Computed values

crystal & case & method & remark & segregation energy at the most favorable site relative to the corresponding bulk NiSi site, negative if segregating [eV] \\
\hline
Co on the Ni site at the (011) twin boundary in MnP-type NiSi & solute coverage 1.51 atoms/nm² & DFT-r2SCAN & not checked against measurements; the solute's site lies off the boundary plane & -0.02 \\